DFT results

We ran DFT-r2SCAN on Mo₄Rh₃Ir₂ (No. 12) and found that its ħω_p is 4.86 eV, its rms band velocity at the Fermi level is 4.50 ×10⁵ m/s, its figure of merit ρ_0λ is 10.1 ×10⁻¹⁶ Ω m², its minimum plasma energy ħω_p is 3.92 eV, its plasma frequency along the direction where it is highest is 5.29 eV and its resistivity–mean free path product along the best axis is 8.31 ×10⁻¹⁶ Ω m².